Compound & Space group & Method & Remark & E$_f$ [eV/atom] & experiment \\
\hline
orthorhombic HfTi$_2$Pt & No. 40 & MACE-MPA-0 (machine-learned potential) & - & -0.58 & - \\
Hf2TiV2Se10 & P-3m1 & rVV10 & - & -0.95 & - \\
orthorhombic Cu$_2$BiSbS$_2$F$_4$ & No. 38 & DFT (LDA) & doubtful: it includes the strain energy of another functional's geometry & -1.38 & - \\
monoclinic CaPb$_4$Te$_2$Se$_3$ & No. 8 & DFT-PBEsol & - & -0.73 & - \\
hexagonal NbO & No. 187 & DFT (LDA) & doubtful: it includes the strain energy of another functional's geometry & -1.90 & NbO (Pm-3m): formation enthalpy = -405.8 kJ/mol (298 K) \\
tetragonal Ba$_5$Sn & No. 123 & PBEsol+D3(BJ) & doubtful: it includes the strain energy of another functional's geometry & -0.17 & - \\
PbCd4Se2Te3 & I-4m2 & PET-OMat-S (machine-learned potential) & - & -0.45 & - \\
orthorhombic PtCo$_2$GeSi$_2$ & No. 38 & DFT (LDA) & doubtful: it includes the strain energy of another functional's geometry & -0.42 & - \\